Formula & Case & Theory & Mean bond length d_N–Ga from the defect N to its 3 nearest Ga atoms (64-atom host supercell, 1×1×1 k-mesh) [Å] \\
\hline
gallium phosphide (GaP) & N–Cd complex (NP–CdGa), charge -1, C3v symmetry & RPBE at r2SCAN's lattice & 2.001 \\